DFT results

| compound | symmetry | system | method | remark | result |
|---|---|---|---|---|---|
| tetragonal CsBrCl₃ | I4/mmm | - | r2SCAN+rVV10 | - | net magnetic moment μ 0.0 Bohr magnetons per atom |
| triclinic Li₈Tc₆O₂₅ | P1 | - | r2SCAN meta-GGA | - | calculated electronic band gap 2.0 eV |
| FeIr2Sb2 | P-6m2 | - | DFT (PBE) | - | net magnetic moment μ 0.4 Bohr magnetons per atom |
| tetragonal CrV₂O₆ | P4₂/mnm | - | r2SCAN meta-GGA | - | calculated electronic band gap 0.0 eV |
| rhombohedral TiOSe | R3̄m | - | r2SCAN meta-GGA | - | crystal density 4.93 g/cm³; energy above the lowest-energy combination of other phases 77 meV per atom; cohesive energy Ec 5.59 eV per atom |
| trigonal CsTlAg₂Te₂ | P3̄m1 | - | HSE06 hybrid DFT | - | calculated electronic band gap 1.2 eV |
| rhombohedral Li₄SrP₂ | R3̄m | - | HSE06 hybrid DFT | - | calculated Eg^dir 2.49 eV |
| monoclinic AgAuTe | P2₁/c | - | r2SCAN+rVV10 | - | volume 23 Å³/atom |
| triclinic NaV₃(BO₃)₂(CO₃)₂ | P1̄ | - | r2SCAN meta-GGA | - | energy of the lowest non-ferromagnetic order relative to the ferromagnetic state 5 meV per magnetic atom |
| RbCrHfF7 | Cmc21 | - | r2SCAN+U | - | calculated Eg^dir 2.28 eV |
| trigonal HfAs₂O₆F₂ | P3̄ | spin polarisation off | r2SCAN+rVV10 | - | volume 15 Å³/atom |
| orthorhombic Y₃Pd₃Tl₂Bi | Amm2 | - | r2SCAN meta-GGA | - | heat of formation -0.8 eV per atom |
| cubic CsPbF₃ | Pm3̄m | - | AFQMC on cohesion (against r2SCAN+rVV10) | - | ΔE_coh (AFQMC − DFT) -0.03 eV per atom |
| rhombohedral AgTaWO₆ | R3 | - | r2SCAN meta-GGA | - | heat of formation -2.2 eV per atom |
| FeAlO(PO4) | P21/c | - | r2SCAN+U | the magnetic order is undecided | net magnetic moment μ 0.0 Bohr magnetons per atom |
| NiF3 | R-3 | - | r2SCAN+U | - | E_AFM − EFM at the same geometry 10.8 meV per magnetic atom; change in ferromagnetic stabilization energy per 1% increase in volume 0.42 meV per magnetic atom; relative volume difference between parallel and antiparallel spin alignments (parallel minus antiparallel) 0.14 %; local moment size ratio mFM/m_AFM 1.06 |
| orthorhombic Mn₅Co₄B₃ | Amm2 | - | r2SCAN meta-GGA | - | crystal density 7.30 g/cm³; cohesive energy Ec 4.74 eV per atom; DOS at EF 0.33 per eV per atom |
| orthorhombic SrZrSe₃ | Pnma | - | r2SCAN+rVV10 | - | net magnetic moment μ 0.0 Bohr magnetons per atom |
| monoclinic La₂C₂Te | C2/m | - | r2SCAN meta-GGA | - | heat of formation -1.0 eV per atom |
| RbSn2Cl5 | I4/mcm | - | r2SCAN meta-GGA | - | heat of formation -1.5 eV per atom |
| delafossite-type CuTaN₂ | - | - | r2SCAN meta-GGA | - | bulk modulus B0 220 GPa |
| hexagonal TaVB₄ | P6/mmm | - | DFT (PBE) | - | crystal density 8.91 g/cm³; energy above the lowest-energy combination of other phases 1 meV per atom; cohesive energy Ec 7.12 eV per atom; DOS at EF 0.40 per eV per atom |
| triclinic MnSbO₂F₄ | P1 | - | r2SCAN+U | - | calculated electronic band gap 2.0 eV |
| monoclinic CsMnHP₃O₁₀ | C2 | - | r2SCAN+U | - | crystal density 3.13 g/cm³; energy above the lowest-energy combination of other phases -32 meV per atom |